DFT results

RbSnP (R3m)
functional: evGW0@PBEsol
calculated energy band gap: 1.13 eV

BaCd2 (Fd-3m), on the lattice of BaIn2
functional: r2SCAN
calculated energy band gap: 0.00 eV

TiTaN (P4/nmm)
functional: PBEsol+DMFT
calculated energy band gap: 0.00 eV

Fe3 Ga1 Pb2 (P6/mmm, #191)
functional: HSE12
calculated energy band gap: 0.00 eV

ordered Mg0.2Zn0.8Te (I-4, #82)
functional: r²SCAN+D4
calculated energy band gap: 2.02 eV

N2 V1 Zr1 (P-6, #174)
functional: HSE06
calculated energy band gap: 0.00 eV

ordered In0.25Al0.75Sb0.5P0.5 (P3m1, #156), +1% strain applied along the [1-100] axis
functional: HSE06
calculated energy band gap: 0.75 eV

MgPb3SnS5 (R3m), -3.6% uniaxial strain along [0001], other dimensions held
functional: HSE06
calculated energy band gap: 0.53 eV